## Y2Sc4InN7 [I4mm]
MACE-MPA-0+D3(BJ) (machine-learned potential) results
mean atomic volume: 12.5 Å³/atom